Calculated properties

Task: estimate the DFT-PBEsol result for a (10-11)-oriented trigonal Co₂Y₃ surface (P-3m1) (9.8 Å film).
Answer: surface energy 1.19 J/m2

Task: estimate the BLYP result for a neutral missing Br atom in trigonal CdTlSbBr₆ (P312) (27-atom cell).
Answer: net spin moment of the cell 1 μB and largest spin moment on one atom 0.718 μB

Task: estimate the hybrid DFT (HSE06) result for cubic IrRuSc₂ (Fm-3m).
Answer: computed band gap 0.00 eV

Q: What does vdW-DF-cx give for orthorhombic InAl₂Fe₃Co₆ (Immm)?
A: The net moment is 1.25 μB/atom.

Q: What does hybrid DFT (HSE06) give for Co2WSiGe (Cmcm)?
A: The computed band gap is 0.00 eV.

Q: What does hybrid DFT (HSE06) give for a neutral S vacancy (site 2 of 3) in Cd6S5Se (C2) (36-atom cell, from the pure elements) (remark: doubtful: it includes the strain energy of another functional's geometry)?
A: The defect formation energy is 3.00 eV.

Task: estimate the hybrid DFT (HSE06) result for a (001)-oriented cubic Sr₂NF surface (Fd-3m) (5.3 Å film).
Answer: ionization energy 2.74 eV

Task: estimate the hybrid DFT (HSE06) result for TbB6 (Pm-3m) (remark: doubtful: the cells may be in different spin or electronic states, so their differences needn't come from the stated change).
Answer: density of states within about 0.4 eV of the Fermi level 0.576 states/eV per atom, spin polarisation near the Fermi level -82.89 % and largest spin moment on one atom 5.849 μB

Task: estimate the DFT-PBEsol result for tetragonal Zn₃Au₄Mn (P4/mmm) (remark: not the ground state).
Answer: density of states within about 0.4 eV of the Fermi level 0.337 states/eV per atom, spin polarisation near the Fermi level -19.22 % and largest spin moment on one atom 3.787 μB

Q: What does hybrid DFT (HSE06) give for a neutral Ca interstitial in Ca9In4N (P-1) (28-atom cell, from the pure elements) (remark: doubtful: it includes the strain energy of another functional's geometry)?
A: The defect formation energy is 1.30 eV.

Q: What does vdW-DF-cx give for a neutral missing Sn atom (site 2 of 6) in monoclinic Sn₃Ge₂ (Cm) (30-atom cell)?
A: The density of states within about 0.4 eV of the Fermi level is 0.292 states/eV per atom.

Task: estimate the DFT-PBEsol result for Fe3Ni5 (R3m).
Answer: lowest optical phonon at the zone centre (negative if imaginary) 31.90 cm⁻¹